| Compound | System | Theory | Remark | Estimated asymptotic outward kinetic energy of HfF3(OH) for an initial recoil energy of 19.81 eV [eV] |
|---|---|---|---|---|
| fluorinated monoclinic HfO2(001), with 7.6 bridging F per nm², then modified (added HF: 0.9 per nm²) | recoil ejection of HfF3 from the surface, kick along the outward normal to the group HfF3 as a whole with ligands that it shared with its neighbours, which has 4 Hf-O and 2 F-Hf bonds to the surface and whose Hf lies 1.74 Å below the highest atom, 1.06 nm² cell at 0 K | r2SCAN molecular dynamics | not checked against measurements | 8.98 |